[LDA] Al4La (space group I4/mmm): DOS within ~0.2 eV of EF = 0.537 states/eV per atom